Crystal & System & Theory & Remark & Electronic energy of the quartet relative to the doublet [eV] \\
\hline
gaseous ZrBr2⁻ & doublet, anion of: zirconium dibromide & ωB97M-V//ωB97X-D3(BJ) & a ground state's spin is unsure & 0.32 \\
gaseous Mo(PhEt)(CO)2⁺ & doublet, cation of: dicarbonyl(ethylbenzene)molybdenum & PBE0-D3(BJ)//ωB97X-D3(BJ) & - & 0.32 \\
gaseous TiF2(NH3)⁻ & doublet, anion of: amminedifluorotitanium & B2GP-PLYP-D3(BJ)//ωB97X-D3(BJ) & - & 0.14 \\
gaseous W(CO)2(PH3)⁺ & doublet, cation of: dicarbonyl(phosphine)tungsten & B2GP-PLYP-D3(BJ)//ωB97X-D3(BJ) & a ground state's spin is unsure & 0.32 \\